Calculated properties

* ordered InSb0.75P0.25 [P-43m, No. 215], +1.5% uniaxial strain along [110], other dimensions held: DFT-LDA elastic strain energy 1.817 meV per atom, tension-positive uniaxial stress 1.255 GPa
* yttrium scandium nitride Y2Sc5N7 [R-3m, No. 166], -2.25% biaxial strain in the (0001) plane, other dimensions held: GGA-PBEsol elastic strain energy 20.14 meV per atom, direction-averaged in-plane stress σ_ip (positive for tension) -12.16 GPa
* indium aluminum nitride In5AlN6 [Cm, No. 8], +0.75% uniaxial strain along [100]: DFT-LDA elastic strain energy 0.400 meV per atom, tension-positive uniaxial stress 1.202 GPa
* PtNiGa2 [P4/mmm], +2.4% biaxial strain in the (001) plane, other dimensions held: GGA-PBEsol (remark: doubtful) elastic strain energy 15.03 meV per atom
* Fe2CoNi intermetallic [P4/mmm, No. 123], +0.5% biaxial strain in the (100) plane: MEAM (force field) elastic strain energy 0.129 meV per atom, direction-averaged in-plane stress σ_ip (positive for tension) 0.365 GPa
* vanadium cobalt silicide VCoSi [Pnma, No. 62], +0.5% biaxial strain in the (001) plane: PET-OMAD-S (machine-learned potential) elastic strain energy 0.689 meV per atom, direction-averaged in-plane stress σ_ip (positive for tension) 1.885 GPa
* InAl2N3 [Cc], +0.75% biaxial strain in the (010) plane: PET-MAD-S 1.6 (machine-learned potential) elastic strain energy 1.431 meV per atom, direction-averaged in-plane stress σ_ip (positive for tension) 2.571 GPa
* niobium tungsten molybdenum silicide NbW2MoSi8 [Cmmm, No. 65], +1.5% biaxial strain in the (100) plane: r²SCAN elastic strain energy 10.20 meV per atom, direction-averaged in-plane stress σ_ip (positive for tension) 7.814 GPa
* MnFeNi6 [Cmmm], -1.5% biaxial strain in the (001) plane: MEAM (force field) elastic strain energy 3.808 meV per atom, direction-averaged in-plane stress σ_ip (positive for tension) -3.682 GPa
* indium gallium oxide InGaO3 [R32, No. 155], -0.5% biaxial strain in the (11-20) plane: GGA-PBE elastic strain energy 0.580 meV per atom, direction-averaged in-plane stress σ_ip (positive for tension) -1.350 GPa
* Ga2SeS [P-6m2], -1.6% uniaxial strain along [11-20]: PET-MAD-S 1.6+D3(BJ) (machine-learned potential) elastic strain energy 1.970 meV per atom, tension-positive uniaxial stress -1.725 GPa
* Al4SbAs3 [P-43m], +1.5% biaxial strain in the (001) plane: PET-MAD-S 1.6 (machine-learned potential) elastic strain energy 3.001 meV per atom, direction-averaged in-plane stress σ_ip (positive for tension) 1.339 GPa